At the rev-vdW-DF2//r²SCAN+rVV10 level, the reaction Br(g) → Br(surface) on initially bare Ru(0001), after adsorbing 11.9 Br per nm² (0.76 nm² cell) (remark: r2SCAN+rVV10 missed its lab check; a rebuilt layer, which a real surface needn't reach) shows a mean reaction energy (from zero up to this coverage) of -2.63 eV.
At the r²SCAN+rVV10 level, the reaction O(surface) + 2 HCl(g) → 2 Cl(surface) + H2O(g) on initially bare amorphous HfO₂ slab with 7.5 O/nm² removed and 2 Cl added in place of each (1.20 nm² cell) (remark: not checked against measurements; a rebuilt layer, which a real surface needn't reach; one patch of a glass that a learned potential made; the slab may be too thin) shows a mean reaction energy (from zero up to this coverage) of -1.04 eV and a mean reaction energy (from 5.0 per nm² up to this coverage) of -0.21 eV.
At the rev-vdW-DF2//r²SCAN+rVV10 level, the reaction O(surface) + Cl2(g) → 2 Cl(surface) + 1/2 O2(g) on initially bare MgO(100), after replacing 5.7 O per nm² by 2 Cl each (1.41 nm² cell) (remark: not checked against measurements; a rebuilt layer, which a real surface needn't reach) shows a mean reaction energy (from zero up to this coverage) of -0.24 eV.
At the rev-vdW-DF2//r²SCAN+rVV10 level, the reaction HCl(g) → Cl(surface) + 1/2 H2(g) on initially clean AlN(10-10) after adsorption of 8.6 Cl atoms per nm² (0.93 nm² cell) (remark: not checked against measurements; a rebuilt layer, which a real surface needn't reach) shows a mean reaction energy (from zero up to this coverage) of -0.66 eV.
According to RPBE//r²SCAN+rVV10, the reaction 1/2 F2(g) → F(surface) on aluminum (111) surface, bare before adsorption, with 3.6 × 10¹⁴ F atoms/cm² adsorbed (0.83 nm² cell) (remark: r2SCAN+rVV10 missed its lab check; a rebuilt layer, which a real surface needn't reach) has a mean reaction energy (from zero up to this coverage) of -3.92 eV and a mean reaction energy (from 1.2 per nm² up to this coverage) of -3.96 eV.
At the rev-vdW-DF2//r²SCAN+rVV10 level, the reaction Cl(g) → Cl(surface) on β-Si₃N₄(10-10) (clean starting surface, Cl(ads) surface density 9.1 nm⁻²) (1.32 nm² cell) (remark: not checked against measurements; a rebuilt layer, which a real surface needn't reach) shows a mean reaction energy (from zero up to this coverage) of -3.01 eV.
According to RPBE//r²SCAN+rVV10, the reaction OH(surface) + HCl(g) → Cl(surface) + H2O(g) on Si0.5Ge0.5(100), with OH on each dimer's Si and H on its Ge, on alternate sides of the row, after replacing 1.6 OH per nm² by Cl (1.23 nm² cell) (remark: r2SCAN+rVV10 missed its lab check on metals; one random arrangement of the alloy) has a mean reaction energy (from zero up to this coverage) of -0.24 eV and a mean reaction energy (from 0.8 per nm² up to this coverage) of -0.23 eV.
At the RPBE//r²SCAN+rVV10 level, the reaction OH(surface) + HBr(g) → Br(surface) + H2O(g) on hydroxylated wurtzite ZnO(0001) with 5.6 bridging OH per nm², in which 5.5 OH per nm² have been swapped for Br (1.08 nm² cell) (remark: not checked against measurements; the polar slab has an unscreened field) shows a mean reaction energy (from zero up to this coverage) of -1.03 eV and a mean reaction energy (from 3.7 per nm² up to this coverage) of -0.73 eV.
According to HSE06//r²SCAN+rVV10, the reaction O(surface) + 2 HF(g) → 2 F(surface) + H2O(g) on rearranged form of fluorinated β-Ga2O3(010), with terminal F and bridging F, after replacing 1.5 O per nm² by 2 F each (1.37 nm² cell) (remark: not checked against measurements) has a mean reaction energy (from zero up to this coverage) of -0.81 eV and a mean reaction energy (from 0.7 per nm² up to this coverage) of -1.16 eV.
According to r²SCAN+rVV10, the reaction O(surface) + Cl2(g) → 2 Cl(surface) + 1/2 O2(g) on m-ZrO₂(-111), clean before modification, with 5.3 O nm⁻² converted to 2 Cl each (1.33 nm² cell) (remark: not checked against measurements; a rebuilt layer, which a real surface needn't reach) has a mean reaction energy (from zero up to this coverage) of -0.60 eV.
According to r²SCAN+rVV10, the reaction H(surface) + 1/2 I2(g) → I(surface) + 1/2 H2(g) on Si(111), with one H on each top Si atom, after replacing 7.8 H per nm² by I (1.15 nm² cell) (remark: this method missed its lab check on metals) has a mean reaction energy (from zero up to this coverage) of -0.73 eV.
At the r²SCAN+rVV10 level, the reaction Cl(g) → Cl(surface) on initially clean InP(110) after adsorption of 1.4 Cl atoms per nm² (1.47 nm² cell) (remark: this method missed its lab check on metals) shows a mean reaction energy (from zero up to this coverage) of -3.01 eV.
According to rev-vdW-DF2//r²SCAN+rVV10, the reaction I(g) → I(surface) on copper (110) surface, bare before adsorption, with 5.6 × 10¹⁴ I atoms/cm² adsorbed (0.72 nm² cell) (remark: r2SCAN+rVV10 missed its lab check) has a mean reaction energy (from zero up to this coverage) of -3.04 eV.
According to rev-vdW-DF2//r²SCAN+rVV10, the reaction 1/2 H2(g) → H(surface) on rearranged form of bare C54-TiSi2(001), after adsorbing 3.8 H per nm² (1.57 nm² cell) (remark: not checked against measurements) has a mean reaction energy (from zero up to this coverage) of -0.14 eV and a mean reaction energy (from 0.6 per nm² up to this coverage) of -0.12 eV.
At the HSE06//r²SCAN+rVV10 level, the reaction OH(surface) + 1/2 Cl2(g) → Cl(surface) + 1/2 O2(g) + 1/2 H2(g) on GaN(0001) surface with 3/4 ML OH and 1/4 ML H₂O atop Ga, after substitution of Cl for 8.6 OH per nm² (1.05 nm² cell) (remark: not checked against measurements; a rebuilt layer, which a real surface needn't reach; the polar slab has an unscreened field; the starting surface has a lower form) shows a mean reaction energy (from zero up to this coverage) of 1.37 eV.
According to r²SCAN+rVV10, the reaction OH(surface) + HF(g) → F(surface) + H2O(g) on α-cristobalite SiO₂(101) with 4.9 single silanols per nm², after replacing 3.7 OH per nm² by F (1.63 nm² cell) (remark: not checked against measurements) has a mean reaction energy (from zero up to this coverage) of -0.34 eV and a mean reaction energy (from 2.5 per nm² up to this coverage) of -0.34 eV.
At the rev-vdW-DF2//r²SCAN+rVV10 level, the reaction H2O(g) → O(surface) + H2(g) on initially unpassivated, dimerized diamond (100) in the symmetric (2×1) structure, after adsorbing 4.0 oxygen atoms per nm² (1.01 nm² cell) (remark: r2SCAN+rVV10 missed its lab check on metals; a rebuilt layer, which a real surface needn't reach; its electronic state is in doubt; r2SCAN+rVV10's magnetism here may be an artefact) shows a mean reaction energy (from zero up to this coverage) of -0.43 eV.
According to RPBE//r²SCAN+rVV10, the reaction 1/2 F2(g) → F(surface) on TiN(111), with a full layer of O in the places of the next N, after adsorbing 19.4 F per nm² (0.93 nm² cell) (remark: not checked against measurements; a rebuilt layer, which a real surface needn't reach) has a mean reaction energy (from zero up to this coverage) of -3.23 eV and a mean reaction energy (from 12.9 per nm² up to this coverage) of -3.18 eV.
According to HSE06//r²SCAN+rVV10, the reaction O(surface) + F2(g) → 2 F(surface) + 1/2 O2(g) on F-containing a-Al₂O₃ after O → 2 F exchange at 0.9 O/nm² (rearranged structure) (1.11 nm² cell) (remark: not checked against measurements; one patch of a glass that a learned potential made) has a mean reaction energy (from zero up to this coverage) of -4.63 eV.
At the r²SCAN+rVV10 level, the reaction O(g) → O(surface) on O/Ge(100), coverage 0.8 O nm⁻², adsorbed on the clean p(2×2) buckled-dimer reconstruction (1.28 nm² cell) (remark: this method missed its lab check on metals; a rebuilt layer, which a real surface needn't reach) shows a mean reaction energy (from zero up to this coverage) of -5.33 eV.
According to RPBE//r²SCAN+rVV10, the reaction 1/2 Br2(g) → Br(surface) on initially clean RuAl(110) after adsorption of 12.0 Br atoms per nm² (1.00 nm² cell) (remark: r2SCAN+rVV10 missed its lab check; a rebuilt layer, which a real surface needn't reach; r2SCAN+rVV10's magnetism here may be an artefact) has a mean reaction energy (from zero up to this coverage) of -1.12 eV and a mean reaction energy (from 8.0 per nm² up to this coverage) of -0.52 eV.
At the RPBE//r²SCAN+rVV10 level, the reaction 1/2 O2(g) → O(surface) on O/ML-MoS₂ at 5.7 O per nm² (1.40 nm² cell) (remark: not checked against measurements; a rebuilt layer, which a real surface needn't reach) shows a mean reaction energy (from zero up to this coverage) of -0.76 eV and a mean reaction energy (from 2.9 per nm² up to this coverage) of -1.28 eV.
At the r²SCAN+rVV10 level, the reaction I(g) → I(surface) on silver (111) surface, bare before adsorption, with 3.5 × 10¹⁴ I atoms/cm² adsorbed (0.86 nm² cell) (remark: this method missed its lab check) shows a mean reaction energy (from zero up to this coverage) of -2.91 eV.
According to r²SCAN+rVV10, the reaction H(g) → H(surface) on initially bare Pt(111), after adsorbing 22.5 H per nm² (0.80 nm² cell) (remark: this method missed its lab check; a rebuilt layer, which a real surface needn't reach; r2SCAN+rVV10's magnetism here may be an artefact) has a mean reaction energy (from zero up to this coverage) of -2.71 eV.